First-principles data

formula  symmetry  functional  remark  alloy formation enthalpy from the Fm-3m parent compounds ZrN and HfN [meV atom⁻¹]
cubic Hf3ZrN4 (hafnium zirconium nitride)  Pm-3m  LDA  doubtful: it includes the strain energy of another functional's geometry  -0.568